Simulation summary

## low-density a-InGaZnO₄ (ρ = 4.75 g/cm³), In atom (neighbours O at 2.04, 2.08, 2.19 and 2.28 Å; nearest metal Ga at 2.83 Å; 1.82 Å from the defect) with the most spin in its sphere at an O vacancy (charge +1; the missing O was bonded to 2 In and 1 Ga; nearest metals In at 1.8 Å, Ga at 2.0 Å, Zn at 3.0 Å, In at 3.1 Å and Ga at 3.4 Å)
LAK on r²SCAN geometries results
remark: not checked against measurements; a learned potential made the glass; the isotropic part lacks core polarization; this form is never the stable one in HSE06
isotropic ¹¹⁵In hyperfine coupling: 1763 MHz
principal ¹¹⁵In hyperfine value (smallest in size): 1673 MHz
principal ¹¹⁵In hyperfine value (middle in size): 1678 MHz
principal ¹¹⁵In hyperfine value (largest in size): 1937 MHz

## amorphous indium gallium zinc oxide with an atomic ratio of In:Ga:Zn = 1:3:6, In atom (neighbours O at 2.06, 2.10, 2.11, 2.27 and 2.27 Å; nearest metal Zn at 3.03 Å; 2.48 Å from the defect) at an O vacancy (charge +1; the missing O was bonded to 3 In and 1 Zn; nearest metals In at 2.3 Å, Zn at 2.5 Å, In at 2.5 Å, In at 2.6 Å and In at 3.0 Å)
HSE06 on r²SCAN geometries results
remark: not checked against measurements; a learned potential made the glass; it may ionize in a larger cell; this method's Ga and In couplings were 30 to 70% too small in two measured radicals; the isotropic part lacks core polarization; this form is never the stable one in HSE06
isotropic ¹¹⁵In hyperfine coupling: 121 MHz
principal ¹¹⁵In hyperfine value (smallest in size): 119 MHz
principal ¹¹⁵In hyperfine value (middle in size): 120 MHz
principal ¹¹⁵In hyperfine value (largest in size): 125 MHz

## amorphous In-Ga-Zn oxide (In:Ga:Zn = 3:1:2), In atom (neighbours O at 2.10, 2.11, 2.12 and 2.19 Å; nearest metal In at 2.94 Å; 2.21 Å from the defect) at an O vacancy holding one H (charge 0; as H on metal; the missing O was bonded to 3 In and 1 Ga; nearest metals In at 2.0 Å, Ga at 2.1 Å, In at 2.2 Å, In at 2.3 Å and Zn at 3.2 Å)
HSE06 on r²SCAN geometries results
remark: not checked against measurements; a learned potential made the glass; it may ionize in a larger cell; this method's Ga and In couplings were 30 to 70% too small in two measured radicals; the isotropic part lacks core polarization; this form is never the stable one in HSE06
isotropic ¹¹⁵In hyperfine coupling: 2050 MHz
principal ¹¹⁵In hyperfine value (smallest in size): 1978 MHz
principal ¹¹⁵In hyperfine value (middle in size): 1980 MHz
principal ¹¹⁵In hyperfine value (largest in size): 2192 MHz

## amorphous indium gallium zinc oxide with an atomic ratio of In:Ga:Zn = 2:1:3, In atom (neighbours O at 2.08, 2.13, 2.13, 2.15 and 2.33 Å; nearest metal Zn at 2.99 Å; 5.32 Å from the defect) at an O vacancy (charge +1; the missing O was bonded to 2 In, 1 Ga and 1 Zn; nearest metals In at 1.9 Å, Zn at 2.2 Å, Ga at 2.3 Å, In at 2.8 Å and Zn at 3.7 Å)
LAK on r²SCAN geometries results
remark: not checked against measurements; a learned potential made the glass; the isotropic part lacks core polarization; this form is never the stable one in HSE06
isotropic ¹¹⁵In hyperfine coupling: 40.9 MHz
principal ¹¹⁵In hyperfine value (smallest in size): 39.8 MHz
principal ¹¹⁵In hyperfine value (middle in size): 39.8 MHz
principal ¹¹⁵In hyperfine value (largest in size): 43.2 MHz

## a-InGaO (In:Ga = 1:1), In atom (neighbours O at 2.10, 2.19, 2.23, 2.27, 2.31, 2.49 and 2.62 Å; nearest metal Ga at 3.13 Å; 4.01 Å from the defect) at an O vacancy (charge +1; the missing O was bonded to 2 In and 1 Ga; nearest metals Ga at 2.0 Å, In at 2.1 Å, In at 2.2 Å, Ga at 3.7 Å and In at 3.7 Å)
LAK on r²SCAN geometries results
remark: not checked against measurements; a learned potential made the glass; the isotropic part lacks core polarization; this form is never the stable one in HSE06
isotropic ¹¹⁵In hyperfine coupling: 71.0 MHz
principal ¹¹⁵In hyperfine value (smallest in size): 70.0 MHz
principal ¹¹⁵In hyperfine value (middle in size): 71.0 MHz
principal ¹¹⁵In hyperfine value (largest in size): 72.0 MHz

## amorphous indium gallium zinc oxide with an atomic ratio of In:Ga:Zn = 2:1:2, In atom (neighbours O at 2.12, 2.15, 2.17, 2.20 and 2.24 Å; nearest metal Ga at 2.96 Å; 2.19 Å from the defect) at an O vacancy (charge +1; the missing O was bonded to 2 In and 2 Zn; nearest metals Zn at 1.8 Å, Zn at 1.9 Å, In at 2.2 Å, In at 2.6 Å and Ga at 3.3 Å)
r2SCAN results
remark: not checked against measurements; a learned potential made the glass; it may ionize in a larger cell; this method's Ga and In couplings were 30 to 70% too small in two measured radicals; the isotropic part lacks core polarization; this form is never the stable one in HSE06
isotropic ¹¹⁵In hyperfine coupling: 280 MHz
principal ¹¹⁵In hyperfine value (smallest in size): 263 MHz
principal ¹¹⁵In hyperfine value (middle in size): 266 MHz
principal ¹¹⁵In hyperfine value (largest in size): 310 MHz

## amorphous In-Ga-Zn oxide (In:Ga:Zn = 3:1:1), In atom (neighbours O at 2.12, 2.13, 2.19, 2.22 and 2.26 Å; nearest metal Ga at 2.98 Å; 2.14 Å from the defect) at an O vacancy (charge +1; the missing O was bonded to 3 In; nearest metals In at 2.1 Å, In at 2.1 Å, In at 2.1 Å, Ga at 3.5 Å and In at 3.8 Å)
LAK on r²SCAN geometries results
remark: not checked against measurements; a learned potential made the glass; the isotropic part lacks core polarization; this form is never the stable one in HSE06
isotropic ¹¹⁵In hyperfine coupling: 663 MHz
principal ¹¹⁵In hyperfine value (smallest in size): 630 MHz
principal ¹¹⁵In hyperfine value (middle in size): 633 MHz
principal ¹¹⁵In hyperfine value (largest in size): 725 MHz

## amorphous In-Ga oxide (In:Ga = 1:2), In atom (neighbours O at 2.04, 2.10, 2.17, 2.26, 2.37 and 2.41 Å; nearest metal Ga at 2.96 Å; 5.94 Å from the defect) at an O vacancy holding one H (charge 0; as H on metal; the missing O was bonded to 2 In and 1 Ga; nearest metals Ga at 1.8 Å, In at 2.2 Å, In at 2.3 Å, Ga at 3.0 Å and Ga at 3.4 Å)
LAK on r²SCAN geometries results
remark: not checked against measurements; a learned potential made the glass; the isotropic part lacks core polarization; this form is never the stable one in HSE06
isotropic ¹¹⁵In hyperfine coupling: 52.0 MHz
principal ¹¹⁵In hyperfine value (smallest in size): 50.3 MHz
principal ¹¹⁵In hyperfine value (middle in size): 50.5 MHz
principal ¹¹⁵In hyperfine value (largest in size): 55.1 MHz

## amorphous indium gallium zinc oxide with an atomic ratio of In:Ga:Zn = 2:3:1, In atom (neighbours O at 2.05, 2.09, 2.13, 2.18 and 2.39 Å; nearest metal Ga at 3.14 Å; 2.39 Å from the defect) at an O vacancy (charge +1; the missing O was bonded to 2 In, 1 Ga and 1 Zn; nearest metals In at 1.9 Å, Zn at 2.2 Å, In at 2.4 Å, Ga at 2.6 Å and Ga at 3.7 Å)
r2SCAN results
remark: not checked against measurements; a learned potential made the glass; it may ionize in a larger cell; this method's Ga and In couplings were 30 to 70% too small in two measured radicals; the isotropic part lacks core polarization; this form is never the stable one in HSE06
isotropic ¹¹⁵In hyperfine coupling: 102 MHz
principal ¹¹⁵In hyperfine value (smallest in size): 100 MHz
principal ¹¹⁵In hyperfine value (middle in size): 101 MHz
principal ¹¹⁵In hyperfine value (largest in size): 104 MHz

## a-InGaO (In:Ga = 2:1), In atom (neighbours O at 2.02, 2.03, 2.11, 2.36 and 2.51 Å; nearest metal Ga at 3.18 Å; 2.6 Å from the defect) at an O vacancy (charge +1; the missing O was bonded to 1 In and 2 Ga; nearest metals Ga at 2.1 Å, Ga at 2.5 Å, In at 2.6 Å, In at 3.3 Å and Ga at 3.3 Å)
LAK on r²SCAN geometries results
remark: not checked against measurements; a learned potential made the glass; it may ionize in a larger cell; the isotropic part lacks core polarization; this form is never the stable one in HSE06
isotropic ¹¹⁵In hyperfine coupling: 159 MHz
principal ¹¹⁵In hyperfine value (smallest in size): 157 MHz
principal ¹¹⁵In hyperfine value (middle in size): 158 MHz
principal ¹¹⁵In hyperfine value (largest in size): 163 MHz

## a-InGaO (In:Ga = 3:1), In atom (neighbours O at 2.11, 2.12, 2.14, 2.19 and 2.20 Å; nearest metal Ga at 2.91 Å; 2.12 Å from the defect) at an O vacancy (charge +1; the missing O was bonded to 1 In and 2 Ga; nearest metals Ga at 1.7 Å, In at 2.1 Å, Ga at 2.1 Å, Ga at 3.2 Å and In at 3.2 Å)
r2SCAN results
remark: not checked against measurements; a learned potential made the glass; this method's Ga and In couplings were 30 to 70% too small in two measured radicals; the isotropic part lacks core polarization; this form is never the stable one in HSE06
isotropic ¹¹⁵In hyperfine coupling: 450 MHz
principal ¹¹⁵In hyperfine value (smallest in size): 406 MHz
principal ¹¹⁵In hyperfine value (middle in size): 410 MHz
principal ¹¹⁵In hyperfine value (largest in size): 533 MHz

## a-InZnO (In:Zn = 1:1), In atom (neighbours O at 2.13, 2.17, 2.18, 2.20, 2.21 and 2.58 Å; nearest metal Zn at 2.97 Å; 4.7 Å from the defect) at an O vacancy (charge +1; the missing O was bonded to 1 In and 2 Zn; nearest metals Zn at 1.7 Å, Zn at 1.9 Å, In at 2.1 Å, Zn at 3.4 Å and Zn at 3.5 Å)
LAK on r²SCAN geometries results
remark: not checked against measurements; a learned potential made the glass; the isotropic part lacks core polarization; this form is never the stable one in HSE06
isotropic ¹¹⁵In hyperfine coupling: 31.9 MHz
principal ¹¹⁵In hyperfine value (smallest in size): 30.9 MHz
principal ¹¹⁵In hyperfine value (middle in size): 31.6 MHz
principal ¹¹⁵In hyperfine value (largest in size): 33.2 MHz

## In₂O₃ in the amorphous phase, In atom (neighbours O at 2.10, 2.14, 2.20, 2.21 and 2.32 Å; nearest metal In at 3.25 Å; 4.85 Å from the defect) at an O vacancy (charge +1; the missing O was bonded to 4 In; nearest metals In at 1.9 Å, In at 2.2 Å, In at 2.2 Å, In at 2.7 Å and In at 4.0 Å)
LAK on r²SCAN geometries results
remark: not checked against measurements; a learned potential made the glass; it may ionize in a larger cell; the isotropic part lacks core polarization; this form is never the stable one in HSE06
isotropic ¹¹⁵In hyperfine coupling: 76.0 MHz
principal ¹¹⁵In hyperfine value (smallest in size): 73.0 MHz
principal ¹¹⁵In hyperfine value (middle in size): 74.0 MHz
principal ¹¹⁵In hyperfine value (largest in size): 80.0 MHz

## amorphous indium gallium zinc oxide with an atomic ratio of In:Ga:Zn = 3:2:1, In atom (neighbours O at 2.10, 2.11, 2.16, 2.17 and 2.21 Å; nearest metal Zn at 3.37 Å; 5.11 Å from the defect) at an O vacancy (charge +1; the missing O was bonded to 3 In; nearest metals In at 2.1 Å, In at 2.2 Å, In at 2.3 Å, Ga at 3.0 Å and Ga at 3.4 Å)
LAK on r²SCAN geometries results
remark: not checked against measurements; a learned potential made the glass; it may ionize in a larger cell; the isotropic part lacks core polarization; this form is never the stable one in HSE06
isotropic ¹¹⁵In hyperfine coupling: 88.0 MHz
principal ¹¹⁵In hyperfine value (smallest in size): 86.0 MHz
principal ¹¹⁵In hyperfine value (middle in size): 86.0 MHz
principal ¹¹⁵In hyperfine value (largest in size): 92.0 MHz

## amorphous indium gallium zinc oxide with an atomic ratio of In:Ga:Zn = 1:3:2, In atom (neighbours O at 2.05, 2.19, 2.20, 2.20, 2.29 and 2.31 Å; nearest metal Zn at 2.96 Å; 3.79 Å from the defect) at an O vacancy (charge +1; the missing O was bonded to 2 Ga and 2 Zn; nearest metals Zn at 1.6 Å, Ga at 1.8 Å, Ga at 2.3 Å, Zn at 2.4 Å and Ga at 3.4 Å)
r2SCAN results
remark: not checked against measurements; a learned potential made the glass; this method's Ga and In couplings were 30 to 70% too small in two measured radicals; the isotropic part lacks core polarization; this form is never the stable one in HSE06
isotropic ¹¹⁵In hyperfine coupling: 53.5 MHz
principal ¹¹⁵In hyperfine value (smallest in size): 52.8 MHz
principal ¹¹⁵In hyperfine value (middle in size): 52.8 MHz
principal ¹¹⁵In hyperfine value (largest in size): 54.9 MHz

## a-InZnO (In:Zn = 1:5), In atom (neighbours O at 2.07, 2.10, 2.12, 2.21 and 2.27 Å; nearest metal Zn at 2.98 Å; 4.36 Å from the defect) at interstitial H (charge 0; as H on metal; nearest metals Zn at 1.7 Å, Zn at 1.8 Å, Zn at 2.9 Å, Zn at 3.2 Å and Zn at 3.2 Å)
HSE06 on r²SCAN geometries results
remark: a learned potential made the glass; this method's Ga and In couplings were 30 to 70% too small in two measured radicals; the isotropic part lacks core polarization; this form is never the stable one in HSE06
isotropic ¹¹⁵In hyperfine coupling: -33.2 MHz
principal ¹¹⁵In hyperfine value (smallest in size): -31.3 MHz
principal ¹¹⁵In hyperfine value (middle in size): -33.6 MHz
principal ¹¹⁵In hyperfine value (largest in size): -34.5 MHz

## amorphous indium gallium zinc oxide with an atomic ratio of In:Ga:Zn = 1:1:2, In atom (neighbours O at 2.04, 2.10, 2.10, 2.25 and 2.37 Å; nearest metal Ga at 2.97 Å; 2.33 Å from the defect) at an O vacancy (charge +1; the missing O was bonded to 1 In and 2 Ga; nearest metals Ga at 1.8 Å, Ga at 1.8 Å, In at 2.3 Å, Zn at 3.1 Å and Ga at 3.4 Å)
r2SCAN results
remark: not checked against measurements; a learned potential made the glass; this method's Ga and In couplings were 30 to 70% too small in two measured radicals; the isotropic part lacks core polarization; this form is never the stable one in HSE06
isotropic ¹¹⁵In hyperfine coupling: -22.8 MHz
principal ¹¹⁵In hyperfine value (smallest in size): -8.0 MHz
principal ¹¹⁵In hyperfine value (middle in size): -29.0 MHz
principal ¹¹⁵In hyperfine value (largest in size): -31.4 MHz

## amorphous indium gallium zinc oxide with an atomic ratio of In:Ga:Zn = 1:2:1, In atom (neighbours O at 2.12, 2.18, 2.20, 2.20, 2.21 and 2.30 Å; nearest metal Zn at 3.11 Å; 6.17 Å from the defect) at an O vacancy holding one H (charge 0; as H on metal; the missing O was bonded to 1 In and 2 Ga; nearest metals Ga at 1.9 Å, In at 2.1 Å, Ga at 2.6 Å, Zn at 2.7 Å and In at 3.3 Å)
r2SCAN results
remark: not checked against measurements; a learned potential made the glass; this method's Ga and In couplings were 30 to 70% too small in two measured radicals; the isotropic part lacks core polarization; this form is never the stable one in HSE06
isotropic ¹¹⁵In hyperfine coupling: 52.8 MHz
principal ¹¹⁵In hyperfine value (smallest in size): 50.4 MHz
principal ¹¹⁵In hyperfine value (middle in size): 50.6 MHz
principal ¹¹⁵In hyperfine value (largest in size): 57.5 MHz